Computed values

triclinic AlGa5N5P in P1 by HSE => Ga–neighbour distance averaged over the 3 closest atoms 1.980 Å
orthorhombic GaBN2 in Amm2 by r²SCAN+rVV10 => Ga–neighbour distance averaged over the 3 closest atoms 1.820 Å